Computed values

harmonic transition-state theory on rev-vdW-DF2 gives Si3H8(ads) → SiH3SiH2SiH2(ads) + H(ads) over F-precovered (12.3 per nm²) Ru/Si-terminated RuSi(110) of the CsCl type (A = 0.97 nm²) (remark: this method missed its lab check on clean surfaces' barriers; the layer has a lower arrangement that the search missed; the surface itself rearranges; counts from the reactant's rearranged layer; may include a further rebuilding of the surface) a log10 of the reactive sticking coefficient at 300 °C, neglecting site blocking by the layer of 0.0.

DD-RSH-CAM predicts that Ca on Sc's site in ScAl7N8 in Cm (an ordered alloy) has a r_min(Ca–N), charge state q = -1 of 2.17 Å and a Δr(Ca) from the lattice site, q = -1 of 0.02 Å.

r²SCAN+rVV10 gives the band of the O-H stretch of OH bonded to Si (one mode per cell) at the reacting site before the step O-SiMe3* + MgCp2 → O-Mg(C5H5)* + Si(C5H5)Me3 (earlier: SiMe3(NMe2) binds at O-H and loses NMe2 as HNMe2) on alpha-cristobalite SiO2 (101) surface carrying 4.9 × 10¹⁴ single silanols/cm² (simulation cell of 1.6 nm²) (remark: such values missed their lab check in r2SCAN+rVV10) a harmonic normal-mode frequency of 3783 cm⁻¹, a Morse estimate of the anharmonic vibrational wave number of 3594 cm⁻¹ and a harmonic frequency with H replaced by D of 2755 cm⁻¹.

DD-RSH-CAM gives Co on Hf's site in HfZrO4 in P-1 (an ordered alloy) (remark: this method missed its lab check on levels) a FWHM at room temperature of the luminescence from electron capture by a centre of charge -1 of 0.74 eV.

HSE06 on r²SCAN+rVV10 geometries gives La,Ce-codoped polar orthorhombic (Pca2_1) Hf0.5Zr0.5O2 with La on 6.25% and Ce on 3.12% of the cation sites and compensating vacancies on 1.56% of the O sites (zero stress, single Zr15Hf14La2CeO63 SQS, lowest-energy unconstrained switching path found, 32 f.u. reversed) a calculated energy gap (at the transition state) of 4.20 eV.

r2SCAN gives B_Si–H complex near the SiO2/Si(001) interface (model 3) (7.7 angstroms inside the silicon from interface 1) (remark: one site in one model; not checked against measurements) a passivation energy relative to H2 molecules (negative if exothermic) with the Fermi level at Si midgap of 0.55 eV.

DD-RSH-CAM gives interstitial Pt in rutile MgF2 in P42/mnm (remark: a further charge may be stable; a lower state may be missing; the carriers may be the host's own; a charge may not be stable; this method missed its lab check) a most positive stable charge state of 4 e.

LC-ωPBE-D3(BJ)/SMD//B3LYP-D4 gives the aqueous cleavage of the Si-O bond of Si(CH3)(OCH3)(CH2OC(O)(C(CH3)(=CH2)))-OCH3 by acid hydrolysis with H3O⁺ (explicit solvation by 3 further H2O, 1 mol dm⁻³ etchant, by an associative mechanism) (remark: this method missed its lab check) a ΔGPC relative to isolated reactants (T = 25 °C) of 22.6 kJ mol⁻¹.

LAK on r²SCAN geometries predicts that an O atom (neighbours Ga at 1.84 Å (which has 4 O), Ga at 1.88 Å (5 O), In at 2.09 Å (4 O); 2.92 Å from the defect) at an O vacancy with one H 3.9 Å away (charge 0; as H on metal; the missing O was bonded to 1 In and 2 Ga; the metals nearest to the vacant site are Ga at 1.8 Å, In at 1.8 Å, Ga at 2.3 Å, In at 3.3 Å and Ga at 3.5 Å) in amorphous In-Ga oxide (In:Ga = 1:5) (remark: a learned potential made the glass; this form is never the stable one in HSE06) has a s-projected atomic spin population (PAW sphere) of 0.006 electrons and an on-site p spin magnetisation within the PAW radius of 0.061 electrons.

HSE06 gives the Cr interstitial in ordered In0.5Al0.5P in P-4m2 (remark: a lower state may be missing; a less sure level; may be too deep; less sure for a partly filled d or f shell; this method missed its lab check) a donor level (+/0) above Ev of 2.24 eV and a donor ionization energy (+/0) of 0.03 eV.

HSE06 at r²SCAN's lattice gives La on Ca's site next to interstitial H in CaF2 in Fm-3m (charge 0, C4v symmetry, local vibrational mode: the 2nd highest of 2, 2-fold degenerate) a mode frequency (harmonic) of 964 cm⁻¹.

harmonic transition-state theory on r²SCAN+rVV10//rev-vdW-DF2 predicts that the reaction SiH4* → SiH3* + H* on Rh(211) precovered with 5.6 Cl per nm² (1.07 nm² cell) (remark: the same calculation in rev-vdW-DF2 missed its lab check on clean surfaces' barriers; any barrier to entering the layer is left out; no saddle, as the path falls straight to the products; the slab's lower magnetic state isn't used) has a log10 of the reactive sticking coefficient at 300 °C, neglecting site blocking by the layer of -0.2.

PBEsol on HSE06 geometries gives interstitial Ir in α-Al2O3 in R-3c (charge 0, spin 1/2, about C1 symmetry, nucleus: O with 4 Al at 1.90 to 2.00 Å and 1 Ir at 2.48 Å, 2.48 Å from the atom with the most spin) (remark: this charge is never the stable one) a ¹⁷O isotropic hyperfine coupling constant of -50.0 MHz, a ¹⁷O dipolar hyperfine coupling T (A∥ = a_iso + 2T) of -8.86 MHz and a Voronoi spin population of the atom of 0.064 electrons.

optB88-vdW//rev-vdW-DF2 gives Ir(111) precovered with 7.4 Si/nm² and bearing adsorbed Ir(C2H4)2(acac) (1.61 nm² cell, acac: acetylacetonate) (remark: the same calculation in rev-vdW-DF2 missed its lab check on clean surfaces) an E_ads (negative if bound) of -3.20 eV.

HSE06 predicts that a Na-on-Si substitution in zircon-type HfSiO4 (remark: a further charge may be stable) has a most positive stable charge state of 3 e and a lowest value of q among the stable charge states of -3 e.

r2SCAN predicts that Cu-doped CdTe (F-43m, 4.5×10²⁰ cm⁻³, 3.12% of Cd sites substituted) (periodically arranged neutral impurities, cell dimensions from r2SCAN+rVV10 for the undoped crystal, no spin-orbit interaction) (remark: the same calculation in HSE06 missed its lab check) has an optical band gap widening of the undoped host with the same number of holes in the rigid-band model of 0.247 eV, an optical m* (undoped host, RBA, same hole density p) of 0.614 m_e and an unscreened plasmon energy of the undoped host at matched hole density in the rigid-band approximation (RBA) of 1.01 eV.

r²SCAN ΔSCF on r²SCAN+rVV10 geometries gives an O atom (in C4FeO4; bonded to C; one of 4 alike) of the adsorbed product of the step Fe(CO)5 → Fe(CO)4* + CO on (0001)-oriented β-Si3N4 with surface concentrations of 6.0 × 10¹⁴ NH2/cm² and 6.0 × 10¹⁴ NH/cm² (coverage = 0.67/nm2) (remark: not checked against measurements; the product may have lower forms) an initial-state effect on the oxygen 1s binding-energy shift with respect to O bound to C in gas-phase Fe(CO)5, an average over 5 such atoms of -1.82 eV.

harmonic transition-state theory on r²SCAN+rVV10//rev-vdW-DF2 gives the surface dissociation step SiCl3F* + * → SiCl3* + F* on Co/Si-terminated CoSi2(110) (remark: the same calculation in rev-vdW-DF2 missed its lab check on barriers; the path may rise further; only an estimate, as no saddle converged) a log10 of the rate constant of the forward reaction in s⁻¹ at 200 °C of 4.6, a log10 of the rate constant of the forward reaction in s⁻¹ at 300 °C of 5.9, a log10 of the rate constant of the forward reaction in s⁻¹ at 400 °C of 6.8, a log10 of the backward rate constant in site⁻¹ s⁻¹ at 300 °C and unit coverages of 0.3 and a log10 of the reactive sticking coefficient at 300 °C of -6.3.

B3LYP-D4/C-PCM predicts that the first transition state in the aqueous cleavage of the Si-O bond of Si(CH3)2(OH)-OSiH3 (a cluster model of a low-k organosilicate) by HO2⁻ (keeping its O-O bond) (3 further explicit waters, etchant at 1 mol/L, associative path; at this point: Si-O forms) has a length of the Si–O bond to the leaving group of 1.718 Å, a modulus of the imaginary frequency ωi of 72 cm⁻¹, a silicon–oxygen separation along the forming bond of 2.305 Å and an angle θ between the incipient bond and the bond to the leaving group (LG) of 172 degrees.

LDA predicts that a (110) superlattice composed of the perovskites SrTiO3 and CaTiO3 (alternating 2 and 2 cation layers, zero stress, space group P-1, pseudocubic axes with a ≤ b) (remark: the same calculation in r2SCAN+rVV10 missed its lab check; omits the quantum motion that keeps real SrTiO3 non-polar) has a soft phonon frequency for polarization along a of 98 cm⁻¹, a frequency of the b-polarised soft phonon of 93 cm⁻¹, a c-axis soft-mode frequency of 61 cm⁻¹, a soft-mode fraction of the ionic dielectric constant along a of 0.52, a soft-mode dielectric strength normalised to the sum over all polar phonons (E ∥ b) of 0.69 and a fraction of the c-axis ionic permittivity due to the soft mode of 0.67.

r2SCAN gives Sc on Ga's site in zinc-blende GaAs in F-43m (charge 0) a ⟨q_Bader⟩ over 4 As atoms at 2.6 Å from the defect centre of -0.93 e, a ⟨q_Bader⟩ over 3 Ga atoms at 4.0 Å from the defect centre of 0.67 e, a ⟨q_Bader⟩ over 8 Ga atoms at 4.1 Å from the defect centre of 0.67 e and a ⟨q_Bader⟩ over 4 As atoms at 4.7 Å from the defect centre of -0.67 e.

RPBE gives diffusion of the pair of substitutional Si and a vacancy on Ni sites in bulk NiAl (remark: the same calculation in r2SCAN missed its lab check; the defect's lowest form includes an antisite, and might come apart; a path might leave an antisite behind) an activation energy for migration of 2.11 eV.

HSE06 on r²SCAN geometries predicts that an O atom (bonded to 4 In at 2.12 to 2.27 Å) (the higher in coupling of 2 such) in amorphous 10:1:1 indium-gallium-zinc oxide (sample 7, generated by quenching, no defect introduced) (remark: such values missed their lab check; a learned potential made the glass) has a ¹⁷O QCC (C_Q) of -2.22 MHz.

LDA predicts that La-doped polar orthorhombic (Pca2_1) HfO2 with La on 6.25% of cation sites, compensating vacancies on 1.56% and uncompensated vacancies on 1.56% of the O sites (fully relaxed, one Hf30La2O62 SQS, uniform switching through the tetragonal P4_2/nmc structure) (remark: not checked against measurements; the tetragonal structure is distorted) has an energy barrier for polarization reversal of 72.0 meV per formula unit, an energy offset of the reversed-polarization state from the starting state, without dopant migration of 51.3 meV per formula unit and a Ps along c (ΔP/2) of 46.4 μC/cm2.

r²SCAN ΔSCF on HSE06 geometries predicts that an O atom (bonded to 1 Si at 1.62 Å, 1 Hf at 2.07 Å and 1 Zr at 2.45 Å; 3.1 Å from the defect's centre; 0.1 Å into the orthorhombic Hf0.5Zr0.5O2 from the interface) at an O vacancy with added F (charge -1; 0.7 Å into the orthorhombic Hf0.5Zr0.5O2 from the interface) in a stack of amorphous SiO2 with an orthorhombic Hf0.5Zr0.5O2(100) overlayer (remark: atoms' shifts narrowly missed their lab check; one small model of the interface; the alloy is an ordered stand-in) has a change in the same atom's O 1s binding energy on introducing the defect of -0.46 eV.

r²SCAN+rVV10 gives the reaction Zr-O + H2 → Zr-H + H-O of one molecule with one Zr-O bond in vitreous Zr2Al2O7 (at the TS of a representative 2.21 Å Zr–O bond, attacked Zr with 7 O neighbours, leaving O with 2 Al and 1 Zr at 97°, 139° to the bond) (remark: a learned potential made the glass; the attacked bond doesn't fully break; a higher saddle may lie on the way) an interatomic distance from the attacked Zr center to the leaving-group O of 3.13 Å, a distance of the molecule's attacking hydrogen atom from the attacked zirconium atom of 1.87 Å, a H(attacking)–H(transferred) distance of 1.01 Å and a leaving O–transferred H separation of 1.10 Å.

r²SCAN on HSE06 geometries predicts that a Zr-on-Al substitution in 2H-AlN (charge 0, spin 1/2, about Cs symmetry, nucleus: N with 3 Al at 1.85 to 1.87 Å and 1 Zr at 2.13 Å, 2.13 Å from the atom with the most spin) has a Voronoi spin population of the atom of 0.055 electrons.

harmonic transition-state theory on RPBE//rev-vdW-DF2 predicts that the conversion of one adsorbed N2H4 to 2 adsorbed NH2 species on the molybdenum (110) surface precovered by PF3 at an areal density of 3.6 per nm² (A = 1.12 nm²) (remark: any barrier to entering the layer is left out) has a log10 of the reactive sticking coefficient at 300 °C, neglecting site blocking by the layer of 0.0.

G0W0@ωB97X-D3(BJ)//ωB97X-D3(BJ) gives gaseous GaMe(OH2) (name: aqua(methyl)gallium) (remark: not checked against measurements) a binding energy of the occupied level numbered 2 from the HOMO, degenerate sets counted once of 11.7 eV, a binding energy of the occupied level numbered 3 from the HOMO, degenerate sets counted once of 13.2 eV, a binding energy of the occupied level numbered 4 from the HOMO, degenerate sets counted once of 13.8 eV, a binding energy of the occupied level numbered 5 from the HOMO, degenerate sets counted once of 15.8 eV, a binding energy of the occupied level numbered 6 from the HOMO, degenerate sets counted once of 19.8 eV and a binding energy of the occupied level numbered 7 from the HOMO, degenerate sets counted once of 21.3 eV.

ωB97M-V/C-PCM//B3LYP-D4 predicts that the wet chemical oxidation of the Ga-P bond in GaP (cluster model GaCl2(H2O)-PH2) by aqueous Br2 (extra explicit H2O: 3, etchant: 1 mol/L, reaction type: multistep oxidation) (remark: this method missed its lab check; includes the metal's uptake of water; the metal may hold too few waters) has a Gibbs energy of the intermediate relative to the separated reactants (with the bond whole and no new group other than water on the metal after the oxidant has split, 25 °C) of -165.5 kJ/mol.

PBEsol gives S at the coincidence interface of Ru(0001) with Ta-terminated WC-type TaN(0001) (one solute atom per 1.01 nm², matched at 16:13 surface cells, rotated by 13.9°, TaN strained by 2.2% and 2.2%) (remark: the same calculation in r2SCAN missed its lab check; an idealized interface, with no sites tried inside the TaN; the conductor would break within itself first) a ΔW_sep per solute atom (Rice-Wang), solute on the TaN fracture surface, negative for embrittlement of -3.95 eV.

binary-encounter-Bethe (BEB) theory on G0W0 levels//ωB97X-D3(BJ) gives gaseous AlF(OH)2 (name: fluorodihydroxoaluminium) (remark: not checked against measurements) a total electron impact ionisation cross-section at 15 eV of 0.389 Å², a total electron impact ionisation cross-section at 20 eV of 1.77 Å², a total electron impact ionisation cross-section at 30 eV of 4.10 Å², a total electron impact ionisation cross-section at 50 eV of 6.41 Å², a total electron impact ionisation cross-section at 70 eV of 7.22 Å² and a total electron impact ionisation cross-section at 100 eV of 7.43 Å².